formula	symmetry	case	method	result
Ta2MoWN2	P4mm	1 + 1 superlattice	MS2	DOS within ~0.4 eV of EF 0.267 states/eV per atom
tetragonal In2 Ru1	P4/mmm, No. 123	-	DFT (r2SCAN)	formation enthalpy -0.16 eV per atom